According to r²SCAN, hexagonal ScAuGe (space group P-62m) has a ΔE_f of -0.8 eV atom⁻¹.
At the r²SCAN level, hexagonal ScRh3B4 (space group P6_3/m) shows a ΔE_f of -0.6 eV atom⁻¹.
At the r2SCAN+rVV10 level, rhombohedral K3Sc3HfTe8 (space group R-3m) shows a computed band gap of 0.8 eV.
At the r2SCAN+rVV10 level, monoclinic Sr3SbAs (space group P2_1/c) shows a V/N of 35 Å³ per atom.